First-principles data

Formula & Space group & Case & Functional & Remark & Formation energy E_f [eV] \\
\hline
ordered Ga0.25Al0.75P0.75Sb0.25 & No. 156 & neutral vacancy on the aluminum sublattice (VAl) (next to 4 P), 32-atom simulation cell, with respect to the elemental phases & optB86b-vdW & doubtful: it includes the strain energy of another functional's geometry & 3.91 \\
BiHgBaNa & No. 216 & neutral barium interstitial (Ba(i)), 32-atom simulation cell, with respect to the elemental phases & PBEsol & - & 1.10 \\
Ni4GeSi & P4mm & neutral Si vacancy, 24-atom cell, from the pure elements & TM & doubtful: it includes the strain energy of another functional's geometry & 3.69 \\
ordered AlP0.875As0.125 & No. 38 & neutral arsenic interstitial (As(i)), 32-atom simulation cell, with respect to the elemental phases & r2SCAN & doubtful & 4.14 \\
MgP2 & Pna21 & neutral P vacancy (site 2 of 2), 48-atom cell, Mg-rich & MACE-MPA-0 (machine-learned potential) & - & 0.99 \\
Mg2AgF5 & Cmcm & neutral F vacancy (site 1 of 3), 48-atom cell, from the pure elements & r2SCAN & - & 5.72 \\
Al2IrRu3Ta2 & No. 99 & neutral vacancy on the tantalum sublattice (VTa) (8-fold site), 32-atom simulation cell, with respect to the elemental phases & HSE06 & doubtful: it includes the strain energy of another functional's geometry & 3.21 \\
rubidium copper trichloride & No. 139 & neutral oxygen interstitial (O(i)), 30-atom simulation cell, with respect to the elemental phases & optPBE-vdW & doubtful: it includes the strain energy of another functional's geometry & 0.72 \\
Al2In2BAs5 & No. 160 & neutral vacancy on the indium sublattice (VIn) (site 2 of 2), 40-atom simulation cell, with respect to the elemental phases & TM & doubtful: it includes the strain energy of another functional's geometry & 2.07 \\
MgYPd5P2 & P4/mmm & neutral O interstitial, 36-atom cell, from the pure elements & PBEsol & - & -0.47 \\
Al2Ag2La & No. 129 & neutral vacancy on the aluminum sublattice (VAl) (5-fold site), 40-atom simulation cell, with respect to the elemental phases & r2SCAN-L & doubtful: it includes the strain energy of another functional's geometry & 1.33 \\
Ge2Bi2Te5 & No. 1 & neutral bismuth-on-tellurium antisite defect (BiTe) (site 5 of 10), 36-atom simulation cell, with respect to the elemental phases & HSE06 & doubtful: it includes the strain energy of another functional's geometry & 1.14 \\